First-principles data

[GGA-PBEsol] AgYF4 (R-3m): average volume per atom = 14.4 Å³ per atom
[r²SCAN] LiSc (P4/mmm), 3 + 3 superlattice: average volume per atom = 22.6 Å³ per atom